First-principles data

Within HSE06, a (010)-oriented TiCu<sub>3</sub>O<sub>4</sub> surface in Cm, No. 8 (d<sub>slab</sub> = 4.4 Å) is found to have an electron work function of 5.45 eV.